Simulation summary

Sr$_2$HfSnO$_6$ (P4/m, tetragonal), at 12 GPa | LDA | calculated minimum direct band gap: 4.370 eV